SCAN gives the (010) surface plane of monoclinic In₄GaP₄As [Cm] (6.2 Å thick film) a VBM depth below vacuum of 5.4 eV.
GGA-PBEsol predicts that Co3Ni3Cd2N2 [Pmmm] has a lattice constant a of 3.731 angstrom, a b-axis length of 3.790 angstrom and a c-axis length of 7.700 angstrom.
GGA-PBEsol predicts that the neutral point defect Vac_O in orthorhombic CdO [Imm2] (32-atom simulation cell, -1% equibiaxial strain parallel to (110)) has an average outward displacement of the defect's nearest neighbors of -0.264 angstrom and a maximum host-atom displacement of 0.282 angstrom.
GGA-PBEsol predicts that a (110) film of AuCu (about 10 Å thick, with Ir for the outermost Au) (remark: doubtful) has a thickness excluding van der Waals radii of 7.958 angstrom.